{"formula": "tetragonal Na1 O4 Pd1 V1", "sg": "P4122", "xc": "DFT-r2SCAN", "net spin moment [μ_B/atom]": 0.00}
{"formula": "triclinic Li4 O5 Te1", "sg": "P-1", "xc": "DFT-r2SCAN", "net spin moment [μ_B/atom]": 0.00}
{"formula": "triclinic Mo1 O6 Te1", "sg": "P-1", "xc": "r2SCAN+U", "net spin moment [μ_B/atom]": 0.00}
{"formula": "tetragonal Ni2 Rh1 V5", "sg": "P-4m2", "xc": "DFT-r2SCAN", "net spin moment [μ_B/atom]": 0.39}
{"formula": "tetragonal C4 Ga1 P1 Si2", "sg": "I-42m", "xc": "DFT-r2SCAN", "net spin moment [μ_B/atom]": 0.00}
{"formula": "BiAlO4", "sg": "I41md", "xc": "DFT-r2SCAN", "net spin moment [μ_B/atom]": 0.00}
{"formula": "Sc2VO4(PO4)", "sg": "I-4m2", "xc": "DFT-r2SCAN", "net spin moment [μ_B/atom]": 0.00}
{"formula": "monoclinic Bi1 Ce3 Ge4 O16", "sg": "C2", "xc": "DFT-r2SCAN", "remark": "the magnetic order is undecided", "net spin moment [μ_B/atom]": 0.03}
{"formula": "orthorhombic Ba2 Cu2 La2 O15 Sr1 Ti3", "sg": "Pma2", "xc": "r2SCAN+U", "net spin moment [μ_B/atom]": 0.00}
{"formula": "orthorhombic Co2 Fe1 N3", "sg": "Imm2", "xc": "DFT-r2SCAN", "net spin moment [μ_B/atom]": 0.26}
{"formula": "rhombohedral Al3 Mn1 Zr2", "sg": "R-3m", "xc": "DFT-r2SCAN", "remark": "the magnetic order is undecided", "net spin moment [μ_B/atom]": 0.00}
{"formula": "U3(BO3)2Cl12", "sg": "R-3", "xc": "r2SCAN+rVV10", "net spin moment [μ_B/atom]": 0.00}
{"formula": "tetragonal Mo3 Pd2", "sg": "I4/mmm", "xc": "DFT-r2SCAN", "net spin moment [μ_B/atom]": 0.00}
{"formula": "orthorhombic La1 O14 Ta5", "sg": "Pmma", "xc": "DFT-r2SCAN", "net spin moment [μ_B/atom]": 0.00}
{"formula": "tetragonal B18 Ba5", "sg": "P4/mmm", "xc": "r2SCAN+rVV10", "net spin moment [μ_B/atom]": 0.00}
{"formula": "triclinic Ba7 Ca8 Cu1 O32", "sg": "P1", "xc": "PBE0", "remark": "the magnetic order is undecided", "net spin moment [μ_B/atom]": 0.02}
{"formula": "monoclinic lithium tellurate", "sg": "P21/c", "xc": "r2SCAN+rVV10", "net spin moment [μ_B/atom]": 0.00}
{"formula": "Cs4BeGa3Ti3O12(AsO4)", "sg": "P1", "xc": "DFT-r2SCAN", "net spin moment [μ_B/atom]": 0.00}
{"formula": "cubic Ni6 O8 Sc1", "sg": "Fm-3m", "xc": "DFT-r2SCAN", "net spin moment [μ_B/atom]": 0.07}
{"formula": "orthorhombic Co3 N4 W1", "sg": "Pmn21", "xc": "DFT-r2SCAN", "net spin moment [μ_B/atom]": 0.00}
{"formula": "tetragonal niobia", "sg": "P41212", "xc": "DFT-r2SCAN", "net spin moment [μ_B/atom]": 0.00}
{"formula": "monoclinic C2 F6 N4 Th1 Y8", "sg": "C2/m", "xc": "DFT-r2SCAN", "net spin moment [μ_B/atom]": 0.00}
{"formula": "TlCa3InTe4", "sg": "P3m1", "xc": "DFT-r2SCAN", "net spin moment [μ_B/atom]": 0.00}
{"formula": "orthorhombic Ge2 Mn7 Rb1", "sg": "Cmcm", "xc": "DFT-r2SCAN", "net spin moment [μ_B/atom]": 0.35}
{"formula": "tetragonal Pd5 S1", "sg": "I4/m", "xc": "DFT-r2SCAN", "net spin moment [μ_B/atom]": 0.00}
{"formula": "MgPt3O6", "sg": "Cmmm", "xc": "DFT-r2SCAN", "net spin moment [μ_B/atom]": 0.00}
{"formula": "rhombohedral Nd1 O4 Pa1", "sg": "R-3m", "xc": "DFT-r2SCAN", "remark": "4f moments left out", "net spin moment [μ_B/atom]": 0.00}
{"formula": "orthorhombic scandium sesquiselenide", "sg": "Fddd", "xc": "r2SCANh", "net spin moment [μ_B/atom]": 0.00}
{"formula": "monoclinic Ba1 Fe3 Ga3", "sg": "P21/m", "xc": "DFT-PBEsol", "net spin moment [μ_B/atom]": 0.00}
{"formula": "rhombohedral Fe1 Ni12 O13", "sg": "R-3", "xc": "r2SCAN+U", "net spin moment [μ_B/atom]": 0.00}
{"formula": "rhombohedral C4 Sc1 Ta1 Ti2", "sg": "R-3m", "xc": "DFT-r2SCAN", "net spin moment [μ_B/atom]": 0.00}
{"formula": "monoclinic Be3 Te5 Zn2", "sg": "P21", "xc": "DFT-r2SCAN", "net spin moment [μ_B/atom]": 0.00}